Simulation summary

- adsorbed Ta(C2H4)(CH3)3Cl on Al-terminated Al3Ta(110): optB88-vdW//rev-vdW-DF2 (remark: the same calculation in rev-vdW-DF2 missed its lab check) reaction energy to form it from solid tantalum and gaseous CH4, HCl and H2 2.23 eV